First-principles data

[mBEEF] AlFe6Si in P4/mmm, #123, germanium-on-silicon substitution, substituted fraction x = 1/4: density of states within about 0.4 eV of the Fermi energy = 0.480 states/eV per atom, spin polarisation in the vicinity of the Fermi level = -22.57 %, total magnetic moment per cell = 56.6 μ_B, maximum local spin moment = 2.507 μ_B
[GAM] CaCs2Cl2I2(100) surface in I4/mmm, #139, slab thickness = 5.4 Å: ionization energy = 5.50 eV
[GGA-PBEsol] PdTa5(110) surface in P4/mmm, #123, slab thickness = 4.6 Å: density of states within about 0.2 eV of the Fermi energy = 1.215 states/eV per atom
[r2SCAN meta-GGA] RuLa3Te2 in I4/mmm, #139: a-axis lattice constant = 4.521 Å, unit-cell parameter c = 18.94 Å
[HSE06 hybrid DFT] W6V5Ti(001) surface in Immm, #71, slab thickness = 6.5 Å: theoretical band gap = 0.00 eV
[GGA-PBEsol] GaNi3Y4 in Pmm2, #25: density of states within about 0.4 eV of the Fermi energy = 0.794 states/eV per atom
[SG4] HfZr3S6 in C2/m, (010) surface, 21.3 Å film (remark: doubtful: it includes the strain energy of another functional's geometry): surface energy = 0.69 J/m²
[r2SCAN meta-GGA] Au3PtSc4 in Pmmm, #47: density of states within about 0.4 eV of the Fermi energy = 0.670 states/eV per atom